Simulation summary

Formula & Symmetry & System & Functional & Volume [Å³ per atom] \\
\hline
trigonal ordered Ge0.625Si0.375 & P3m1 & at 2 GPa & GFN1-xTB (tight binding) & 22.9 \\